{"compound": "TiMoN", "space_group": "I41md", "system": "(110) surface, 5.9 Å film", "method": "r²SCAN", "density of states within about 0.2 eV of the Fermi level [states/eV per atom]": 0.857}